strontium phosphide in I-42d by HSE06 → calculated SOC-corrected band gap 0.60 eV